Calculated properties

OH-terminated amorphous Al2O3 (7.2 OH nm⁻²), F atom (in a molecule with no bond to the surface; bonded to C; one of 8 alike) of intact adsorbed octafluorocyclobutane, coverage 0.90 per nm² by r2SCAN+rVV10 (remark: one small patch, and a learned potential made the glass; the surface is metastable, as it has a lower form; a bond of the surface opens) → interatomic distance between bonded F and C atoms 1.34 Å, vertical offset Δz from the highest non-H atom of the pre-adsorption surface -0.8 Å
bare monoclinic ZrO2(-111), F atom (in C2F3O2; bonded to C; one of 3 alike) of reacted CF3COOH (split into C2F3O2 (on Zr) and H (on O)), coverage 0.75 per nm² by r2SCAN+rVV10 (remark: other products may be lower) → interatomic distance between bonded F and C atoms 1.33 Å, vertical offset Δz from the highest non-H atom of the pre-adsorption surface 2.6 Å